Simulation summary

1. ScAl (Pm$\bar{3}$m), interstitial S atom, p(H$_2$S) = p(H$_2$) = 1 bar, assuming no compound formation: PBEsol on rescaled r²SCAN geometries (remark: not checked against measurements; beyond the dilute limit, so only a formal value) log10 of the solubility in S atoms per host atom (100 °C) 1.0, log10 of the solubility in S atoms per host atom (400 °C) -0.6, log10 of the solubility in S atoms per host atom (800 °C) -1.3
2. Ni3Si (Pm-3m), interstitial S, under 1 bar each of H2S and H2, if no compound forms: PBEsol on rescaled r²SCAN geometries (remark: not checked against measurements; the small cell strains the interstitial, raising its energy) log10 of the solubility in S atoms per host atom (100 °C) -57.1, log10 of the solubility in S atoms per host atom (400 °C) -32.7, log10 of the solubility in S atoms per host atom (800 °C) -21.2